Simulation summary

tetragonal P42/nmc HfO2 with Sc and Nb substituting 6.25% and 6.25% of the cations, respectively, cell and ions relaxed to zero stress, single Hf28Sc2Nb2O64 SQS cell by HSE06 on r2SCAN+rVV10 geometries (remark: not checked against measurements) → offset of the highest occupied level from that of the polar Pca2_1 phase, aligned at the anions -0.11 eV, CBM relative to the polar Pca21 phase's CBM, anion-aligned 0.10 eV
gas-phase dissociative ionization e⁻ + TaCl3(NMe2) → TaCl2(NMe2) + Cl⁺ + 2 e⁻ by PBE0-D3(BJ)//ωB97X-D3(BJ) (remark: not checked against measurements; a ground state's spin is unsure) → 0 K thermochemical limit for the reaction 17.64 eV
amorphous multicomponent oxide with In, Ga and Zn cations in a mole ratio of 4:2:3, O atom (bonded to 1 In, 2 Ga and 1 Zn; 3.39 Å from the defect) at an O vacancy holding one H (charge -1; as H on metal; the missing O was bonded to 2 In and 1 Ga; nearest metals In at 1.9 Å, In at 2.1 Å, Ga at 2.9 Å, In at 3.1 Å and Ga at 3.2 Å) by LAK on r2SCAN geometries (remark: such values missed their lab check; a learned potential made the glass; it may ionize in a larger cell; metals trap two of the electrons, and in HSE06 such forms are almost never as stable as charge +1; includes a lasting rearrangement of the glass) → NQCC C_Q for ¹⁷O 1.80 MHz
O interstitial in amorphous In-Zn-O (In:Zn = 1:3), charge -2, as an oxide ion, with O bonded to Zn at 1.97 Å, In at 2.11 Å, In at 2.11 Å, Zn at 2.33 Å by DFT-r2SCAN (remark: a learned potential made the glass) → harmonic frequency of the defect's highest localized mode with the host clamped 539 cm⁻¹, Bader partial charge on that oxygen -1.27 e
isolated neutral Be–Fe diatomic system, head-on impact, CM-frame energies, lowest electronic state obtained by scalar-relativistic MP2 (remark: not checked against measurements; less sure, as one determinant describes the pair poorly; far from CCSD(T), as second order isn't enough) → classical turning point at 1 eV 1.479 Å
InGaZnO4 with an amorphous structure, Zn atom (bonded to 5 O; 3.90 Å from the defect) at interstitial H (charge -1; as H on metal; nearest metals In at 1.8 Å, Zn at 2.0 Å, Ga at 2.9 Å, Ga at 3.0 Å and Ga at 3.2 Å) by LAK on r2SCAN geometries (remark: such values missed their lab check; a learned potential made the glass; usually not the lowest form at this charge; includes a lasting rearrangement of the glass) → ⁶⁷Zn quadrupole coupling C_Q (eQV_zz/h) -10.6 MHz
t-BaTiO3(001) (space group P4mm) between TiC(001) electrodes in short circuit, 17 cation planes thick, ending in BaO, rock-salt TiC strained to fit the film, abrupt single-domain model, planes counted from the interface that the polarization points away from by r2SCAN+rVV10 (remark: not checked against measurements; the electrode is strained by up to 8.2%) → out-of-plane polar displacement of cations relative to anions in cation layer 13 0.13 Å, out-of-plane polar displacement of cations relative to anions in cation layer 14 0.15 Å, out-of-plane polar displacement of cations relative to anions in cation layer 15 0.14 Å, out-of-plane polar displacement of cations relative to anions in cation layer 16 0.14 Å, out-of-plane polar displacement of cations relative to anions in cation layer 17 0.13 Å
proton bound to O at the 180° domain wall on (11-20) in R3c LiNbO3, Y wall, defect charge +1, fractional position (0.625, 0.875, 0.25) in the non-polar parent's rhombohedral cell, areal density one defect per 82 Å² by LDA on r2SCAN+rVV10 geometries (remark: not checked against measurements) → pristine-wall migration barrier for the same area of wall 0.141 eV
NH2NH adsorbed on Ir(111) precovered with 7.8 NH per nm², 1.03 nm² cell by RPBE//rev-vdW-DF2 (remark: the same calculation in rev-vdW-DF2 missed its lab check on clean surfaces; the layer rearranges into a higher form than its reference, and a lower one may exist) → ΔE_form (ref. NH3(g) and H2(g)) 2.75 eV, change in adsorption energy relative to the clean surface (positive = weaker binding) 1.34 eV
an extra F atom in amorphous MoN, in one cell, at the most stable site, with nearby atoms Mo 2.14, Mo 2.16, N 2.53 Å away, without zero-point energy by PBEsol on rescaled r2SCAN geometries (remark: not checked against measurements; a learned potential made the glass) → E_sol (most stable site, per atom, vs. F2 gas) -3.26 eV
appearance of Cl⁺ from gaseous TaFCl2 under electron impact (co-products: TaFCl + 2 e⁻) by ωB97M-V//ωB97X-D3(BJ) (remark: not checked against measurements; a ground state's spin is unsure; spin-contaminated) → 0 K thermochemical limit for the reaction 18.02 eV
N_O defect in a-In-Ga-Zn-O with a cation ratio of In:Ga:Zn = 1:1:2, charge -1, as a nitride ion, with N bonded to Ga at 1.85 Å, Ga at 1.91 Å, Zn at 1.95 Å, Zn at 2.01 Å by DFT-r2SCAN (remark: a learned potential made the glass) → harmonic frequency of the defect's highest localized mode with the host clamped 672 cm⁻¹, Bader partial charge on that nitrogen -1.58 e
gas-phase reaction CrO2Et2 → CrO2HEt + C2H4 by PBE0-D3(BJ)//ωB97M-V (remark: not checked against measurements) → single-step barrier height in enthalpy at 298 K 147.4 kJ/mol
Ca on free-standing 1L h-BN with an H-passivated single-ring hexavacancy, one H on each of its 6 edge atoms by rev-vdW-DF2 on r2SCAN+rVV10 geometries (remark: the same calculation in r2SCAN+rVV10 missed its lab check) → maximum binding energy over all sites, relative to the free atom (positive = bound) 0.21 eV, E_TS (through-sheet penetration, free atom = 0) 1.27 eV, energy of the most strongly bound site measured from the adatom state on the pristine sheet 0.00 eV, saddle-point energy for permeation through the sheet, relative to an adatom on the pristine sheet 1.47 eV
extra In atom in H-free amorphous silicon oxycarbide with 9% C, +3 charge state, Fermi level at the middle of the gap, averaged over supercells using the most stable site in each by HSE06 on r2SCAN geometries (remark: not checked against measurements; the glass is a bond-switching model) → solution energy relative to an isolated In atom 3.65 eV
Si vacancy with added 2 H near the interface of SiO2 on Si(001) (model 3), distance from interface 1 into the Si: 3.4 Å by TASK (remark: one site in one model; one charge is only metastable; the same calculation in HSE06 missed its lab check) → Fermi energy relative to the Si VBM at which charge states -1 and -2 are equally stable 1.26 eV
a-HfO2 (6.7 OH/nm²), tetrakis(ethylmethylamido)hafnium adsorbed on a full inhibitor layer of acetylacetone (enol) (bound by Hacac + OH* → C5H7O2* + H2O; 3.3 per nm²), less one molecule per cell,, 1.19 nm² surface unit cell by transition-state theory on HSE06-D3(BJ)//r2SCAN+rVV10 (remark: not checked against measurements; crowded by its periodic images; one patch of a glass that a learned potential made; with estimated vibrations) → activation energy of non-dissociative desorption at 250 °C (Arrhenius) 0.91 eV, base-10 logarithm of the rate constant for desorption of the intact molecule in s⁻¹ at 150 °C 9.5, base-10 logarithm of the rate constant for desorption of the intact molecule in s⁻¹ at 250 °C 11.6, base-10 logarithm of the rate constant for desorption of the intact molecule in s⁻¹ at 350 °C 13.0
rock salt Zn0.67Mg0.33O with uncompensated vacancies on 2.08% of the O sites, stress-free, one quasi-random Zn32Mg16O47 cell by r2SCAN+rVV10 (remark: the same calculation in HSE06 missed its lab check) → calculated energy gap (counting any defect levels) 1.8 eV
Cu, complex formed by the vacancy and substitutional palladium (v_Cu–Pd_Cu), ground-state configuration along the migration path by DFT-PBEsol (remark: a rival form or path lies close; this method missed its lab check) → lowest principal elastic dipole moment (positive sign: defect expands the lattice) -1.2 eV, intermediate principal elastic dipole component (sign convention: positive = expansive) -0.2 eV, largest eigenvalue of the defect force-dipole tensor (positive when the defect expands the lattice) 0.2 eV
a-SiO2 (4.1 OH/nm²), Si atom (in Cl2Si; bonded to 2 Cl, and to 2 O of the surface) of the adsorbed product of the step O-H* + O-SiCl3* → (O)2SiCl2* + HCl (earlier: SiCl4 binds at O-H and loses Cl as HCl), 0.69 nm⁻² coverage by PBEsol ΔSCF on r2SCAN+rVV10 geometries (remark: not checked against measurements; one small patch, and a learned potential made the glass; the surface is metastable, as it has a lower form; the product may have lower forms) → Si 2p3/2 chemical shift referenced to the silicon atom bonded to 4 Cl in the free SiCl4 molecule -0.71 eV
TiN(001)/a-HfO2/TiN(001) (+5.2 O/nm²), Hf atom (bonded to 7 O at 2.04 to 2.25 Å; 3.4 Å into the amorphous HfO2 from the electrode's outer plane) in a stack by PBEsol ΔSCF on r2SCAN geometries (remark: atoms' shifts narrowly missed their lab check; one small model of the interface; the stack has a lower, rebuilt form; the oxide's binding energies are probably too high) → Hf 4f chemical shift with respect to HfF4 vapour (solid's binding energy from the Fermi level, vapour's from the vacuum level) -8.87 eV
reactant complex for HfI4 + Si(OOH)(OSiH3)3 → Hf(OOSi(OSiH3)3)I3 + HI in the gas phase, singlet; second reactant: a molecular model of a hydroperoxide; surface modeled: silica by ωB97X-D3(BJ) → H–I separation for the bond created by the reaction 2.52 Å, hydrogen-iodine bond order from Mayer analysis for the bond that the reaction forms 0.10
SiBCN (amorphous, 8 at% H, model formula Si28B24N54C8H10), reaction B-C + NH3 → B-NH2 + H-C of one molecule with one B-C bond, for the bond with the lowest-energy transition state found by r2SCAN on r2SCAN+rVV10 geometries (remark: barely checked against measurements; the glass is a bond-switching model; this glass's gap and easiest reactions may be those of defects; probably about 0.2 eV too low, to judge by coupled cluster on molecules) → ΔE‡ relative to the molecule's lowest minimum beside the bond 1.04 eV
gas-phase dissociation TaCl4(NMe2)⁻ → TaCl3(NMe2) + Cl⁻ by ωB97M-V//ωB97X-D3(BJ) (remark: not checked against measurements) → D(0 K) 2.26 eV
*NH2 + *O → *NH + *OH step over N-terminated ε-phase TaN(10-11) by rev-vdW-DF2 (remark: not checked against measurements) → energy of reaction with all species adsorbed separately 0.46 eV
amorphous In-Zn oxide (In:Zn = 1:1), In atom (neighbours O at 2.15, 2.20, 2.21, 2.22, 2.36 and 2.39 Å; nearest metal In at 3.23 Å), defect-free, quenched sample 1 by r2SCAN ΔSCF (remark: not checked against measurements; a learned potential made the glass) → In 3d binding energy relative to the average for indium in the defect-free film 0.42 eV
gaseous ZnCl(OH), name: chloro(hydroxo)zinc by ωB97X-D3(BJ) → R_Zn–Cl 2.084 Å, R_Zn–O 1.769 Å, Cl–Zn–O valence angle 177 degrees
zinc-blende SiGe, complex formed by interstitial hydrogen and a missing silicon atom (H_i–v_Si), ordered alloy, ground-state structure in each charge state by DD-r2SCAN (remark: the spin is unsure; not checked against measurements) → (0/-) thermodynamic transition level above the valence band edge 0.41 eV, dε(0/-1)/dP, referenced to the VBM -1 meV/GPa, d(E_C − E_T)/dp, 0/-1 level -15 meV/GPa
In2O3 with an amorphous structure, O atom (bonded to 3 In; 2.58 Å from the defect) at interstitial H (charge -1; as H on metal; nearest metals In at 2.0 Å, In at 2.0 Å, In at 2.6 Å, In at 2.8 Å and In at 3.4 Å) by HSE06 on r2SCAN geometries (remark: such values missed their lab check; a learned potential made the glass; usually not the lowest form at this charge) → NQCC C_Q for ¹⁷O 5.21 MHz
freestanding (0001)-oriented film of wurtzite ZnO (P63mc, 6 cation layers thick), 2×2 surface unit cell (36 Å²) with 2 each of NH2⁻ and H⁺ adsorbed on the positive and negative sides, respectively by r2SCAN+rVV10 (remark: not checked against measurements) → fraction of the bulk polar displacement present at the slab centre, along the bulk polar direction 103 %, magnitude of the in-plane cation–anion polar displacement at the film center 0.004 Å, mid-film polar displacement δ_z (cations relative to anions, z toward the positive face) 0.640 Å
Al–acac bond cleavage (Al(acac)* → Al* + acac*) on the Rh(111) facet, acac: acetylacetonate by rev-vdW-DF2 (remark: this method missed its lab check) → activation barrier relative to the adsorbed reactant 1.64 eV
the gas-phase dissociative electron attachment e⁻ + GaCl(OH) → GaCl + OH⁻ by B2GP-PLYP-D3(BJ)//ωB97X-D3(BJ) (remark: not checked against measurements) → 0 K thermochemical limit for the reaction 0.34 eV